According to r²SCAN, Al<sub>3</sub>Mg<sub>2</sub>S<sub>8</sub>V in R-3m has an elastic constant (C11) of 149 GPa, an elastic constant (C12) of 60.0 GPa, an elastic constant (C13) of 50.6 GPa, an elastic constant (C33) of 161 GPa, an elastic constant (C44) of 28.2 GPa and an elastic constant (C14) of 15.8 GPa.
According to HSE06, LiBaBiS3 in Pnma has a calculated least direct gap of 2.34 eV, a calculated band gap with spin-orbit coupling of 1.28 eV and a calculated least direct gap with spin-orbit coupling of 1.63 eV.
At the r²SCAN level, Ti4Ta2Al3C3 in C2/c shows a plasma frequency of 3.26 eV, a rms Fermi velocity of 4.09 ×10⁵ m/s, a resistivity times mean free path of 20.2 ×10⁻¹⁶ Ω m², a lowest plasma frequency of 3.20 eV, a highest plasma frequency of 3.32 eV and a resistivity times mean free path along best axis of 18.0 ×10⁻¹⁶ Ω m².
According to r²SCAN, InIr<sub>5</sub>Ta<sub>4</sub> in Pmmm has a states at the Fermi level per eV per atom of its element (Ta 5d) of 0.97, a states at the Fermi level per eV per atom of its element (Ir 5d) of 0.39, a states at the Fermi level per eV per atom of its element (In 5s) of 0.023 and a states at the Fermi level per eV per atom of its element (In 5p) of 0.22.
According to r²SCAN, Ga<sub>4</sub>SrZn<sub>6</sub> in P-6m2 has a volume of 18 Å³/atom.
At the r²SCAN+rVV10 level, PdRhSe<sub>4</sub> in P2/m shows an interband ε2 (3 eV) of 14 and an interband ε2 (5 eV) of 4.3.
At the r²SCAN level, LaMg10Pd2 in Fmmm shows a states at the Fermi level of 0.49 per eV per atom.
At the r²SCAN level, AlO<sub>6</sub>PdSr<sub>2</sub> in R-3m shows a formation energy of -2.2 eV/atom.
According to r²SCAN, LaCoAuGe2 in I-4m2 has a volume of 19 Å³/atom.
According to r²SCAN+rVV10, CsCaGaS3 in Cmcm has a hole mass (along a) of 0.44 m_e and a hole mass (along b) of 9.8 m_e.
At the r²SCAN+U level, TlCoCl3 in Pbca shows a volume of 25 Å³/atom.
According to r²SCAN+U, AlF<sub>5</sub>Mn in C2/c has a log moment slope with log volume of 0.01 and a hydrostatic bulk modulus of 74.5 GPa.
At the r²SCAN + spin-orbit coupling level, Na3AgS2 in Ibam shows a valence spin splitting of 0.00 meV, a valence spin splitting coefficient α of 0.00 eV Å, a conduction spin splitting of 0.00 meV and a conduction spin splitting coefficient α of 0.00 eV Å.
According to r²SCAN, Ti<sub>2</sub>V<sub>2</sub>Zn in I4/mmm has a nearest neighbours (V–V) of 2.60 Å, a nearest neighbours (Ti–V) of 2.71 Å and a nearest neighbours (Ti–Zn) of 2.73 Å.
According to r²SCAN, GdNpO5 in C2/c has a magnetic moment of 0.0 μB/atom.
At the r²SCAN level, AlSnZn<sub>11</sub> in C2/m shows a field gradient Vzz (Al) of 0.73 ×10²¹ V/m², a field gradient's asymmetry (Al) of 0.33, a quadrupole coupling size (Al) of 2.60 MHz and a highest NQR line (Al) of 0.763 MHz.